- LiTl₃Pa₂Se₆ (space group C2/m): r2SCAN+rVV10 electrons per atom (filled shells, Tl 6s) 1.9, band centre from the valence band top (filled shells, Tl 6s) -5.33 eV, electrons per atom (filled shells, Tl 6p) 0.9, electrons per atom (filled shells, Pa 6d) 2.4, electrons per atom (filled shells, Pa 5f) 1.8, band centre from the valence band top (filled shells, Pa 5f) -0.99 eV
- orthorhombic CsPbBr₃ (space group Pnma): r2SCAN+rVV10 electrons per atom (filled shells, Cs 5p) 6.0, band centre from the valence band top (filled shells, Cs 5p) -6.86 eV, electrons per atom (filled shells, Pb 6s) 2.0, band centre from the valence band top (filled shells, Pb 6s) -6.35 eV, electrons per atom (filled shells, Pb 6p) 1.4, electrons per atom (filled shells, Br 4p) 5.5
- BaAg₄In₄ (space group P4₂/nmc): r2SCAN electrons per atom (filled shells, Ba 5p) 6.0, band centre from the Fermi level (filled shells, Ba 5p) -14.14 eV, electrons per atom (filled shells, Ag 4d) 9.8, band centre from the Fermi level (filled shells, Ag 4d) -5.16 eV, electrons per atom (filled shells, In 5s) 1.3, band centre from the Fermi level (filled shells, In 5s) -5.57 eV
- GaTe (space group R3m): r2SCAN+rVV10 electrons per atom (filled shells, Ga 4s) 1.2, band centre from the valence band top (filled shells, Ga 4s) -7.11 eV, electrons per atom (filled shells, Ga 4p) 1.9, electrons per atom (filled shells, Te 5s) 1.7, band centre from the valence band top (filled shells, Te 5s) -11.59 eV, electrons per atom (filled shells, Te 5p) 4.2
- Ca2IrPd3Sn4 (space group P-4m2): r2SCAN electrons per atom (filled shells, Ir 5d) 8.2, band centre from the Fermi level (filled shells, Ir 5d) -2.62 eV, electrons per atom (filled shells, Pd 4d) 9.4, band centre from the Fermi level (filled shells, Pd 4d) -3.49 eV, electrons per atom (filled shells, Sn 5s) 1.5, band centre from the Fermi level (filled shells, Sn 5s) -7.80 eV
- K₄GeO₄ (space group P1̄): r2SCAN electrons per atom (filled shells, K 3p) 6.0, band centre from the valence band top (filled shells, K 3p) -12.32 eV, electrons per atom (filled shells, Ge 4s) 0.6, band centre from the valence band top (filled shells, Ge 4s) -5.56 eV, electrons per atom (filled shells, Ge 4p) 1.0, band centre from the valence band top (filled shells, Ge 4p) -2.69 eV
- Nb4FeGa (space group P4/mcc): r2SCAN electrons per atom (filled shells, Ga 4p) 2.4, band centre from the Fermi level (filled shells, Ga 4p) -2.91 eV
- Ti₂W₄Al₃C₃ (space group C2/c): r2SCAN electrons per atom (filled shells, C 2p) 3.2, band centre from the Fermi level (filled shells, C 2p) -5.61 eV